DFT results

Formula; System; Method; Remark; Result
non-crystalline Ga-Zn oxide of metal composition Ga:Zn = 5:1; "Ga atom (bonded to 4 O; 2.80 Å from the defect) at interstitial H (charge +1; as a hydroxyl; nearest metals Ga at 2.4 Å, Ga at 2.4 Å, Ga at 2.8 Å, Zn at 2.9 Å and Ga at 3.0 Å)"; HSE06 on r2SCAN geometries; "such values missed their lab check; a learned potential made the glass"; quadrupole coupling C_Q of ⁷¹Ga -18.6 MHz
amorphous In-Ga-Zn oxide (In:Ga:Zn = 1:4:1); Ga atom (bonded to 4 O at 1.84 to 1.92 Å), defect-free, quenched sample 5; DFT (r2SCAN); "such values missed their lab check; a learned potential made the glass"; "quadrupole coupling C_Q of ⁷¹Ga 23.1 MHz; field-gradient asymmetry η 0.53"
non-crystalline In-Ga oxide of metal composition In:Ga = 1:5; "Ga atom (bonded to 5 O; 3.53 Å from the defect) at interstitial H (charge -1; as H on metal; nearest metals Ga at 1.5 Å, Ga at 2.2 Å, Ga at 2.6 Å, Ga at 3.2 Å and Ga at 3.3 Å)"; HSE06 on r2SCAN geometries; "such values missed their lab check; a learned potential made the glass; usually not the lowest form at this charge"; quadrupole coupling C_Q of ⁷¹Ga -12.1 MHz
non-crystalline In-Ga oxide of metal composition In:Ga = 1:2; "Ga atom (bonded to 4 O; 3.63 Å from the defect) at an O vacancy holding one H (charge -1; as H on metal; the missing O was bonded to 2 Ga; nearest metals Ga at 1.4 Å, Ga at 1.7 Å, Ga at 2.6 Å, In at 2.9 Å and In at 3.5 Å)"; LAK on r2SCAN geometries; "such values missed their lab check; a learned potential made the glass; metals trap two of the electrons, and in HSE06 such forms are almost never as stable as charge +1"; quadrupole coupling C_Q of ⁷¹Ga 20.5 MHz
amorphous Ga2O3; "Ga atom (bonded to 6 O; 3.80 Å from the defect) at an O vacancy holding one H (charge +1; as H on metal; the missing O was bonded to 3 Ga; nearest metals Ga at 2.0 Å, Ga at 2.0 Å, Ga at 2.2 Å, Ga at 3.1 Å and Ga at 3.3 Å)"; LAK on r2SCAN geometries; "such values missed their lab check; a learned potential made the glass; the sign means little, as η is near 1"; quadrupole coupling C_Q of ⁷¹Ga 7.5 MHz
non-crystalline Ga-Zn oxide of metal composition Ga:Zn = 2:1; "Ga atom (bonded to 4 O; 3.81 Å from the defect) at an O vacancy (charge +2; the missing O was bonded to 2 Ga and 1 Zn; nearest metals Ga at 2.0 Å, Ga at 2.4 Å, Zn at 2.9 Å, Ga at 3.0 Å and Zn at 3.7 Å)"; DFT (r2SCAN); "such values missed their lab check; a learned potential made the glass; includes a lasting rearrangement of the glass"; "quadrupole coupling C_Q of ⁷¹Ga 22.5 MHz; field-gradient asymmetry η 0.43"
In-Ga-Zn oxide (amorphous, 2:3:1 metal atomic ratio); "Ga atom (bonded to 4 O; 3.02 Å from the defect) at interstitial H (charge -1; as a hydroxyl; nearest metals Ga at 2.5 Å, In at 2.7 Å, In at 2.8 Å, In at 3.0 Å and Ga at 3.0 Å)"; DFT (r2SCAN); "such values missed their lab check; a learned potential made the glass; it may ionize in a larger cell; metals trap two of the electrons, and in HSE06 such forms are almost never as stable as charge +1"; "quadrupole coupling C_Q of ⁷¹Ga 10.5 MHz; field-gradient asymmetry η 0.82"
non-crystalline Ga-Zn oxide of metal composition Ga:Zn = 1:1; "Ga atom (bonded to 4 O; 3.94 Å from the defect) at an O vacancy (charge 0; the missing O was bonded to 1 Ga and 3 Zn; nearest metals Zn at 1.4 Å, Zn at 1.8 Å, Zn at 2.1 Å, Ga at 2.2 Å and Ga at 3.5 Å)"; DFT (r2SCAN); "such values missed their lab check; a learned potential made the glass"; "quadrupole coupling C_Q of ⁷¹Ga -14.4 MHz; field-gradient asymmetry η 0.78"
In-Ga-Zn oxide (amorphous, 1:3:2 metal atomic ratio); Ga atom (bonded to 5 O at 1.89 to 2.08 Å), defect-free, quenched sample 8; HSE06 on r2SCAN geometries; "such values missed their lab check; a learned potential made the glass"; quadrupole coupling C_Q of ⁷¹Ga 11.3 MHz
non-crystalline In-Ga oxide of metal composition In:Ga = 1:1; "Ga atom (bonded to 4 O; 3.30 Å from the defect) at interstitial H (charge -1; as a hydroxyl; nearest metals In at 2.4 Å, Ga at 2.6 Å, In at 2.8 Å, Ga at 3.1 Å and Ga at 3.3 Å)"; HSE06 on r2SCAN geometries; "such values missed their lab check; a learned potential made the glass; metals trap two of the electrons, and in HSE06 such forms are almost never as stable as charge +1"; quadrupole coupling C_Q of ⁷¹Ga 22.1 MHz